With HISS, we obtain for the C–H complex (C(O)–H(i)) in monoclinic hafnia [P21/c, No. 14] (at the O site with 3 Hf neighbors (average distance 2.08 Å), spin moment 0 μB in the +1 charge state and 1 μB in the 0 charge state) (remark: it has rearranged away from the named sites; a lower electronic state was found; one charge is never the lowest (negative U); one vibration describes it poorly; from an extrapolated curve; such values missed their lab check) a mean number of phonons emitted (Huang–Rhys factor) on relaxing in charge state 0 from the charge +1 geometry of 72.
With HSE, we obtain for Fe at an interstitial site (Fe(i)) in α-quartz silicon dioxide (N↑ − N↓ equivalent to 3 μB at q = +1 and 4 μB at q = 0, higher-lying local minimum at q = +1) (remark: one vibration describes it poorly; such values missed their lab check) a mean number of phonons emitted (Huang–Rhys factor) on relaxing in charge state +1 from the charge 0 geometry of 76, an effective phonon energy ħΩ in charge state +1, along the +1/0 configuration coordinate of 43 meV, an effective phonon energy ħΩ in charge state 0, along the +1/0 configuration coordinate of 21 meV and a 0 K emission peak width (FWHM) for capture of a VBM hole by the 0 charge state of 0.53 eV.